First-principles data

rev-vdW-DF2 run on (2×1) reconstruction of clean Si(001), band of the bend of GeH bonded to Ge and two Si (2 modes per cell) at the reacting site after the step SiHCl3(g) → SiCl3* + H* (at the two atoms of one dimer (bare Ge and bare Ge)), 2.4 nm² cell (remark: the product may have lower forms) finished: mean harmonic wavenumber weighted by IR intensity = 533 cm⁻¹
optB88-vdW//rev-vdW-DF2 run on H loss from adsorbed Si₃H₈ to give SiH₃SiH₂SiH₂* and H* on the Ni/Si termination of NiSi(111) after preadsorption of 2.6 PF₃/nm², 1.16 nm² cell (remark: the same calculation in rev-vdW-DF2 missed its lab check on clean surfaces' barriers; an adsorbed state may be short-lived) finished: Ea from the adsorbed reactant = 0.36 eV
HSE06 ΔSCF on r²SCAN+rVV10 geometries run on fluorinated bixbyite Y₂O₃(111) at a bridging F coverage of 3.1 nm⁻², surface Y atom (bonded to 5 O, and to Cl of the adsorbate; 1.4 Å below the adsorbate-free surface's top heavy atom) beside reacted MoO2Cl2 (split into ClMoO2 (on O and Y) and Cl (on Y)), coverage 0.52 per nm² (remark: its lab check passed, but had no case like this; its calibration, in a metal, may not carry over; other products may be lower; less sure for a transition metal in a compound) finished: Y 3d5/2 BE (vs. E_vac of the adsorbate-free surface, one-point calibration to experiment) = 161.50 eV
r²SCAN+rVV10 on rescaled rev-vdW-DF2 geometries run on outward transport of sulfur atoms at the ScSi (010) facet terminated by scandium, axes c < a < b, 1.7 S atoms/nm², from its most stable site 2.15 to 4.3 Å deep to that up to 2.15 Å deep (remark: not checked against measurements; metastable, as a structure with a displaced host atom lies over 1 eV lower; a whole plane shifted sideways, so it may depend on the slab's size; a lower route may have been missed; the saddle leads to a state with a displaced host atom; not the effective barrier, as the route passes a lower minimum that would trap the atom) finished: transition-state energy relative to the initial state, excluding zero-point energy = 1.31 eV
transition-state theory with Eckart tunneling on PW6B95-D3(BJ)//ωB97X-D3(BJ) run on gas-phase abstraction reaction of Br atoms with B(CH₃)₃ to give B(CH₂)(CH₃)₂ and HBr finished: log10 of the high-pressure-limit rate constant (cm³ molecule⁻¹ s⁻¹) at 100 °C = -15.6, log10 of the high-pressure-limit rate constant (cm³ molecule⁻¹ s⁻¹) at 200 °C = -14.7, log10 of the high-pressure-limit rate constant (cm³ molecule⁻¹ s⁻¹) at 300 °C = -14.0, log10 of the high-pressure-limit rate constant (cm³ molecule⁻¹ s⁻¹) at 400 °C = -13.6
rev-vdW-DF2//r²SCAN+rVV10 run on tantalum (110) surface, bare before adsorption, with 13.0 × 10¹⁴ Cl atoms/cm² adsorbed, removal of one surface atom as TaCl5(g), 0.92 nm² cell (remark: not checked against measurements; an upper bound) finished: removal energy at the easiest site found, with any ligands taken from the surface = 2.00 eV
binary-encounter-Bethe (BEB) theory on G0W0 levels//ωB97X-D3(BJ) run on gaseous CaF2, name: calcium difluoride (remark: not checked against measurements) finished: peak position of the electron-impact ionization cross section = 94 eV
harmonic transition-state theory on rev-vdW-DF2 run on the reaction Cu(dmap)2* → Cu(CH3N(CH2)CH2CH(CH3)O)(dmap)* + H* on Al/Cu-terminated θ-CuAl2(101), dmap: 1-dimethylamino-2-propoxide (remark: this method missed its lab check on barriers; it probably has a faster way to split) finished: base-10 logarithm of the reactive sticking coefficient at 300 °C = 0.0
ωB97M-V//r²SCAN+rVV10 run on hydroxylated α-Al₂O₃ ((0001)) with surface densities of 5.1 terminal and 5.1 bridging OH per nm², reaction O-H* + ZrCp(NMe2)3 → O-Zr(C5H5)(NMe2)2* + HNMe2 (first ligand exchange), 1.37 nm² cell (remark: not checked against measurements) finished: ΔE_ads before reaction (negative if bound) = -1.83 eV, energy change from the separated reactants to the separated products, at the energetically preferred site found = -1.90 eV
optB88-vdW//rev-vdW-DF2 run on CHOH on the (0001) surface of ruthenium precovered with 5.9 chlorine atoms per nm², 1.02 nm² cell (remark: the same calculation in rev-vdW-DF2 missed its lab check on clean surfaces; an adsorbed state may be short-lived) finished: reaction energy to form it from the gases CH₄, H₂O and H₂ = 1.38 eV, coverage-induced change in adsorption energy from the clean surface (positive if weaker) = 0.21 eV
PBEsol on r²SCAN geometries run on interstitially incorporated Co in amorphous GeSe, mean over cells' lowest sites (remark: not checked against measurements; a learned potential made the glass; charge or spin leaves the guest in some cells) finished: (+3/+1) level relative to the valence band maximum = 0.14 eV
LAK on r²SCAN geometries run on amorphous oxide with a metal composition of In:Ga:Zn = 1:2:1, O atom (bonded to 1 In and 2 Ga; 2.63 Å from the defect) at an O vacancy (charge 0; the missing O was bonded to 1 In and 3 Ga; nearest metals Ga at 1.4 Å, In at 2.0 Å, Ga at 2.3 Å, Ga at 2.6 Å and Ga at 3.5 Å) (remark: such values missed their lab check; a learned potential made the glass) finished: ¹⁷O quadrupole coupling constant (C_Q) = -4.42 MHz
PBEsol on HSE06 geometries run on baddeleyite-type HfO₂, interstitial lithium paired with substitutional lutetium on the hafnium site (Liᵢ–Lu(Hf)), charge +1, spin 1/2, about C1 symmetry, nucleus: O with 1 Li at 1.80 Å, 2 Hf at 2.05 to 2.16 Å and 1 Lu at 2.21 Å, 2.82 Å from the atom with the most spin (remark: the sign means little, as η is near 1) finished: nuclear quadrupole coupling constant of ¹⁷O = 0.70 MHz
LDA on r²SCAN+rVV10 geometries run on orthorhombic (Pca2_1) HfO₂(001) ferroelectric capacitor with Ti-terminated TiN(111) electrodes at zero bias, 8 cation planes thick, rock-salt TiN strained to fit the film, abrupt single-domain model, polarization counted from cubic fluorite, with 1/2 O removed and 1/2 N added for each outermost cation at its top interface, at the bottom electrode (remark: the same calculation in r2SCAN+rVV10 missed its lab check; a band edge is near the Fermi level in r2SCAN+rVV10, so carriers may spill into the film; electrons in the film probably pin an interface's barrier; includes any change in the interface's bonding) finished: switching-induced shift of the electron injection barrier (P away from minus toward the electrode) = -0.22 eV
PBE0-D3(BJ)//ωB97X-D3(BJ) run on gaseous AlMe2(hmds), name: (bis(trimethylsilyl)amido)dimethylaluminium (remark: not checked against measurements; the ion is at best metastable) finished: adiabatic electron affinity (AEA) = 0.06 eV, anion VDE = 1.17 eV
r²SCAN+rVV10 run on NH₂-terminated α-cristobalite SiO₂(101) (4.9 NH₂/nm²), band of the symmetric N-H stretch of weakly hydrogen-bonded NH2 bonded to Hf and Si (one mode per cell) at the reacting site after the step N-H* + HfCl4 → N-HfCl3* + HCl, 1.6 nm² cell (remark: one of several forms of this termination; the product may have lower forms) finished: d_avg of the bonds involved in the stretching mode = 1.024 angstrom, axial component of the bond's Cartesian interatomic force constant = 37.8 eV/Å², H···N H-bond distance = 2.53 angstrom